- InGa₃N₄ (P6₃mc, hexagonal), (101̄0) slab: DFT (r2SCAN) surface energy 1.63 J/m²
- Hf₂NbAl (Cmcm, orthorhombic), (001) slab: DFT (r2SCAN) surface energy 2.07 J/m²
- SnO (P2₁3, cubic), (211) slab: r²SCAN+rVV10 surface energy 0.59 J/m²
- CaNi₃B (Pm3̄m, cubic), (110) slab: DFT (r2SCAN) surface energy 1.62 J/m²
- Ti₅SnTe₂ (I4/mcm, tetragonal), (321) slab: r²SCAN+rVV10 surface energy 1.16 J/m²
- NaGaSnP₂ (P6₃mc, hexagonal), (213̄0) slab: DFT (r2SCAN) surface energy 0.82 J/m²
- Bi₁₂O₁₇(CO₃) (R3, rhombohedral), (213̄1) slab: DFT (r2SCAN) surface energy 0.52 J/m²
- FeF₃ (P6₃22, hexagonal), (112̄0) slab: r²SCAN+U surface energy 0.73 J/m²
- MgAs2Se4 (C2/m), (10-1) surface: DFT (r2SCAN) surface energy 0.11 J/m²
- Cu₃₇Ga₉Si₆ (R3m, rhombohedral), (101̄1) slab: DFT (r2SCAN) surface energy 1.42 J/m²
- Ni₃W₄S₈Br₆ (P312, trigonal), (101̄2) slab: r²SCAN+rVV10 (remark: may be polar) surface energy 1.00 J/m²
- LiBeSb (F-43m), (110) surface: DFT (r2SCAN) surface energy 0.79 J/m²
- PdSi64 (P-43m), (111) surface: DFT (r2SCAN) (remark: may be polar) surface energy 1.61 J/m²
- NbRhGe (F-43m), (100) surface: r²SCAN+rVV10 surface energy 2.73 J/m²
- GaAlF₆ (R3̄, rhombohedral), (101̄0) slab: DFT (r2SCAN) surface energy 0.97 J/m²
- Sn₃Ge (P4̄m2, tetragonal), (211) slab: DFT (r2SCAN) surface energy 0.73 J/m²
- BaCaHg₄ (P6/mmm, hexagonal), (202̄3) slab: DFT (r2SCAN) surface energy 0.60 J/m²
- Ca₂PtInGaAs₃ (P6̄m2, hexagonal), (101̄0) slab: r²SCAN+rVV10 surface energy 1.04 J/m²
- O3-NaScO₂, (101̄7) slab: DFT (r2SCAN) surface energy 1.02 J/m²
- Sr₄SiAs₄ (P4̄3n, cubic), (110) slab: r²SCAN+rVV10 surface energy 1.12 J/m²
- La₄As₃ (I4̄3d, cubic), (110) slab: r²SCAN+rVV10 surface energy 1.13 J/m²
- Cs₂TeSe₂ (Cmc2₁, orthorhombic), (010) slab: r²SCAN+rVV10 surface energy 0.28 J/m²
- FeAsSe (P21/c), (11-1) surface, no spin: r²SCAN+rVV10 surface energy 1.51 J/m²
- NaPrGeTeS₂ (P3m1, trigonal), (112̄0) slab: r²SCAN+rVV10 surface energy 0.78 J/m²